Computed values

## Pt₃Sn/Re/Pt(111) (ε = +1.2%, T = 150 °C)
VASP (RPBE) results
d-band center: -2.64 eV
minimum energy change for swapping with a second-layer atom: 0.46 eV
E_ads(CO): -0.877 eV
C–O stretch frequency of on-top CO: 2055 cm^-1
CO surface coverage: 0.007 ML

## Pd3Ag/Ru(0001) at +2% strain, 200 °C
VASP (RPBE) results
d-band center: -1.99 eV
minimum energy change for swapping with a second-layer atom: 1.59 eV
C–O stretch frequency of on-top CO: 2052 cm^-1
CO surface coverage: 0.19 ML

## Pd/Cu/Ru(0001) at −0.2% strain, 190 °C
Our DFT code (PBE) results
d-band center: -2.03 eV
minimum energy change for swapping with a second-layer atom: -0.09 eV
ν(M–CO) of atop CO: 405 cm^-1
CO surface coverage: 0.39 ML

## Ir(111) with a surface layer of Ir₃Ga (T = 200 °C, strain = +2%)
VASP (RPBE) results
d-band center: -1.79 eV
minimum energy change for swapping with a second-layer atom: -0.29 eV
E_ads(CO): -1.74 eV
ν(M–CO) of atop CO: 513 cm^-1
C–O stretch frequency of on-top CO: 2043 cm^-1